{"formula": "copper (Cu)", "sg": "Fm-3m", "case": "substitutional Cd on the Cu site at the (111) extrinsic stacking fault", "xc": "PBEsol on r2SCAN geometries", "remark": "not checked against measurements", "E_seg at the site nearest the fault plane, negative for binding [eV]": -0.030, "minimum segregation energy among sites near the fault, negative if attractive [eV]": -0.031}
{"formula": "indium nitride (InN)", "sg": "P63mc", "case": "carbon on the nitrogen site at the (10-10) inversion domain boundary (IDB*), charge -1", "xc": "HSE06 on r2SCAN geometries", "remark": "not checked against measurements", "E_seg at the site nearest the fault plane, negative for binding [eV]": 0.158, "minimum segregation energy among sites near the fault, negative if attractive [eV]": -0.040}
{"formula": "substitutional Mn atom in the top layer of Ta(110)", "xc": "r2SCAN+rVV10 on rescaled rev-vdW-DF2 geometries", "remark": "the same calculation in rev-vdW-DF2 missed its lab check on pure metals; a lower magnetic state may have been missed; reference state: a lower magnetic state may have been missed", "ΔE_seg (this site minus the equivalent site at 4.6 Å depth) [eV]": 0.20}
{"formula": "platinum (Pt)", "sg": "Fm-3m", "case": "Ge_Pt at the (111) intrinsic stacking fault", "xc": "PBEsol on r2SCAN geometries", "remark": "not checked against measurements; a lower structure may be missing; may be too low, as whole planes slid", "E_seg at the site nearest the fault plane, negative for binding [eV]": -0.484}
{"formula": "ruthenium aluminide (RuAl)", "sg": "Pm-3m", "case": "substitutional Pt on the Ru sublattice at an anti-phase boundary on (110), with a shift of 1/2[1-11], after sliding sideways from the ideal structure", "xc": "RPBE on r2SCAN geometries", "remark": "not checked against measurements", "E_seg at the site nearest the fault plane, negative for binding [eV]": 0.500, "minimum segregation energy among sites near the fault, negative if attractive [eV]": -0.017}
{"formula": "silicon (Si)", "sg": "Fd-3m", "case": "interstitial Ni at the (111) extrinsic stacking fault, charge 0", "xc": "HSE06 on r2SCAN geometries (VASP)", "remark": "not checked against measurements", "ΔE_seg (most stable site in or adjacent to the fault, < 0 if bound) [eV]": -0.268}
{"formula": "germanium (Ge)", "sg": "Fd-3m", "case": "substitutional As on the Ge site at the (111) extrinsic stacking fault, charge 0, with its carrier, as in a heavily doped crystal", "xc": "PBEsol on rescaled r2SCAN geometries (VASP)", "remark": "not checked against measurements", "E_seg at the site nearest the fault plane, negative for binding [eV]": 0.008, "minimum segregation energy among sites near the fault, negative if attractive [eV]": -0.033}
{"formula": "ruthenium (Ru)", "sg": "P63/mmc", "case": "titanium on a ruthenium site at an I2-type (0001) stacking fault", "xc": "PBEsol on r2SCAN geometries", "remark": "not checked against measurements", "E_seg at the site nearest the fault plane, negative for binding [eV]": -0.241}
{"formula": "zinc telluride (ZnTe)", "sg": "F-43m", "case": "Fe_Zn at the (111) intrinsic stacking fault, charge +1", "xc": "PBEsol on r2SCAN geometries", "remark": "not checked against measurements", "dopant segregation energy at the site closest to the fault plane, taken from the side of the polar fault with the lower dopant energy, negative values meaning segregation is favored [eV]": 0.000, "dopant segregation energy at the most favorable site near the fault, taken from the side of the polar fault with the lower dopant energy, negative values meaning segregation is favored [eV]": -0.010}
{"formula": "molybdenum (Mo)", "sg": "Im-3m", "case": "In substituting for Mo at the (112) coherent twin boundary", "xc": "PBEsol on r2SCAN geometries", "remark": "not checked against measurements", "E_seg at the site nearest the fault plane, negative for binding [eV]": -0.176, "minimum segregation energy among sites near the fault, negative if attractive [eV]": -0.183}
{"formula": "aluminum (Al)", "sg": "Fm-3m", "case": "As substituting for Al at the (111) coherent twin boundary", "xc": "PBEsol on rescaled r2SCAN geometries (VASP)", "remark": "not checked against measurements", "E_seg at the site nearest the fault plane, negative for binding [eV]": -0.066}
{"formula": "carbon (C)", "sg": "Fd-3m", "case": "Ge substituting for C at the (111) coherent twin boundary, charge 0", "xc": "DFT-r2SCAN", "remark": "not checked against measurements", "E_seg at the site nearest the fault plane, negative for binding [eV]": -0.312, "change in fault energy per 1% of sites, estimated for a dilute random solid solution [mJ/m²]": -7.6}